Computed values

Compound	Case	Functional	Remark	Result
amorphous mixed oxide of indium, gallium and zinc in the atomic proportions 2:3:1	in the absence of defects	HSE06 on r²SCAN geometries	such values missed their lab check, which had only other elements; a learned potential made the glass	average magnitude of the ¹¹⁵In quadrupole coupling constant C_Q (mean of 8 melt-quenched structures) 214 MHz; mean absolute C_Q(¹¹⁵In), min. of 8 quenched samples 201 MHz; average magnitude of the ¹¹⁵In quadrupole coupling constant C_Q, highest of 8 melt-quenched structures 232 MHz; 1σ sample-to-sample spread in the mean absolute ¹¹⁵In quadrupolar coupling constant C_Q across 8 quenched samples 12 MHz
amorphous mixed oxide of indium, gallium and zinc in the atomic proportions 3:2:1	36 In atoms, pristine, quenched model 4	DFT-r2SCAN	such values missed their lab check, which had only other elements; a learned potential made the glass	¹¹⁵In C_Q magnitude averaged over all sites 210 MHz; magnitude of the ¹¹⁵In quadrupole coupling constant C_Q averaged over the 14 atoms with 5 O nearest neighbors 198 MHz; magnitude of the ¹¹⁵In quadrupole coupling constant C_Q averaged over the 20 atoms with 6 O nearest neighbors 209 MHz
amorphous mixed oxide of indium, gallium and zinc in the atomic proportions 1:3:6	7 In atoms, pristine, quenched model 5	DFT-r2SCAN	such values missed their lab check, which had only other elements; a learned potential made the glass	¹¹⁵In C_Q magnitude averaged over all sites 205 MHz; magnitude of the ¹¹⁵In quadrupole coupling constant C_Q averaged over the 3 atoms with 5 O nearest neighbors 206 MHz; magnitude of the ¹¹⁵In quadrupole coupling constant C_Q averaged over the 4 atoms with 6 O nearest neighbors 205 MHz